Simulation summary

Compound  Symmetry  System  Method  Remark  Result
bare Ge(100), with buckled dimers (p(2×2))  -  C atom (in CH3; bonded to 3 H, and to Ge of the surface) of reacted AlMe3 (split into C2H6Al (on Ge) and CH3 (on Ge)), coverage 0.78 per nm²  PBEsol ΔSCF on r²SCAN+rVV10 geometries  not checked against measurements; other products may be lower  C 1s binding energy shift relative to C bonded to 3 H and Al in gas-phase trimethylaluminum -0.95 eV
Σ59 (7-13)[11-2] symmetric tilt grain boundary in rock-salt TaC  -  -  r²SCAN  -  distance from the centre of the largest interstitial void to the nearest atomic nucleus 2.28 Å
fluorine at the coincidence-lattice interface of rhodium (111) with the nitrogen-terminated (111) face of TiN  -  areal solute density 1/1.00 nm⁻², commensurate 16:13 surface cells, θ = 13.9°, ε(TiN) = -0.4%, -0.4%  r²SCAN  this method missed its lab check; an idealized interface, with no sites tried inside the TiN; a lower, rearranged form isn't counted; the host has moments that may be an artifact  change in Griffith work of interfacial separation per solute atom (Rice-Wang, negative if embrittling), solute on the TiN fracture surface -3.25 eV; areal change in work of separation caused by the solute (negative if embrittling), solute on the TiN fracture surface -0.52 J m-2
self-trapped hole center in the peroxide configuration (q = +2) in amorphous In-Ga-Zn oxide (2:3:1 cation ratio)  -  within a few Å of an O site at EV, original Ga–O bond distances 1.80/1.90/2.01 Å, EF = EC, relative to the defect-free film  r²SCAN  a learned potential made the glass; not checked against measurements, and a related check on crystals missed; one site in one model; the holes would rather be in the valence band  energy required to form the defect in charge state +2 3.68 eV
hydroxylated m-HfO₂(1̄11) with terminal and bridging OH coverages of 2.3 and 2.3 nm⁻²  -  C atom (bonded to 3 H and C) of intact adsorbed EtSH, surface coverage 0.76 nm⁻²  PBEsol ΔSCF on r²SCAN+rVV10 geometries  its lab check passed, but had no case like this  C 1s binding energy (referenced to the vacuum level of the adsorbate-free surface, calibrated to one measured line) 290.12 eV
reduced-density amorphous InGaZnO₄ (ρ = 5.53 g cm⁻³)  -  O atom (bonded to 2 In and 1 Zn; 2.74 Å from the defect) at interstitial H (charge -1; as a hydroxyl; nearest metals Ga at 2.4 Å, In at 2.6 Å, In at 2.8 Å, Ga at 2.8 Å and In at 2.8 Å)  r²SCAN  such values missed their lab check; a learned potential made the glass; the structure isn't a minimum in HSE06; metals trap two of the electrons, and in HSE06 such forms are almost never as stable as charge +1; includes a lasting rearrangement of the glass  ¹⁷O C_Q 4.48 MHz; electric field gradient asymmetry parameter 0.14
low-k organosilicate glass (SiCOH) with a 1:3 CH3:Si ratio (Si₃₀C₁₀O₅₅H₃₀ supercell)  -  one H2 molecule, energetically preferred site in one glass model, centered 2.77 Å from the nearest atom of the unperturbed network, closest approach H–H at 2.82 Å  rev-vdW-DF2 on r²SCAN+rVV10 geometries  not checked against measurements; the glass is a bond-switching model  energy of solution from the gas phase (negative if energetically favourable) -0.13 eV
monoclinic ScAl₇N₈  Cm  Ti at an interstitial site, ordered alloy  DD-RSH-CAM  a lower state may be missing; less sure for a partly filled d or f shell; this method missed its lab check  ε(+/0) − Ev 5.31 eV; Ec − ε(+/0) 0.71 eV
amorphous SiO2 with 4.1 OH per nm²  -  reaction O-H* + HfCp2Me2 → O-Hf(C5H5)2Me* + CH4 (HfCp2Me2 = bis(cyclopentadienyl)dimethylhafnium) at a full inhibitor layer of (dimethylamino)trimethylsilane (bound by SiMe3(NMe2) + H* → SiC3H9* + C2H7N; 2.8 per nm²), less one molecule per cell,, 1.45 nm² cell, gas at 10 Pa  transition-state theory on ωB97M-V//r²SCAN+rVV10  not checked against measurements; one patch of a glass that a learned potential made; the slab has a lower form; with estimated vibrations  activation energy for reaction out of the adsorbed state from the Arrhenius equation at 250 °C 1.04 eV; log10 of the forward rate constant from the adsorbed state (s⁻¹) at 250 °C 1.5; log10 of the backward rate constant (s⁻¹) at 250 °C -9.3; decadic logarithm of the rate constant for release of the gaseous product from the surface in s⁻¹ at 250 °C 13.0; base-10 logarithm of the reactive sticking coefficient, 250 °C -8.8
aqueous conversion of [Ti(C4H5O4)(OH)3(H2O)] (distorted octahedral, singlet, ligand bound by 2 carboxyl O, protonated at carboxyl O) to [Ti(C4H4O4)(OH)2(H2O)] (trigonal bipyramidal, singlet, ligand bound by 2 carboxyl O)  -  balanced by liquid water; ligand, in any protonation state: succinate  PBE0-D3(BJ)/SMD//B3LYP-D4 with no outer waters  not checked against measurements  change in standard Gibbs free energy at 25 °C 8.1 kJ/mol
gaseous Te(tBu)2  -  name: bis(tert-butyl)tellurium  r²SCAN-D4//ωB97X-D3(BJ)  not checked against measurements  ionisation energy (vertical) 7.22 eV; IE_ad 7.14 eV; adiabatic EA with the anion optimized to a complex of weakly interacting fragments 0.33 eV; vertical detachment energy (VDE) of the anion as a loosely bound fragment complex 1.82 eV
Si(100)-(2×1):H with one H per dimer atom  -  etch step (*Si)SiBr3 → *SiBr + SiBr2(g) (SiBr2 leaving; once the site has reacted with 2 HBr), 1.18 nm² slab model  HSE06-D3(BJ)//r²SCAN+rVV10 with a ωB97M-V cluster correction  r2SCAN+rVV10 missed its lab check on barriers; may include the relief of strain in an etched pit; the saddle may be that of another motion  reverse activation energy relative to the adsorbed products 0.12 eV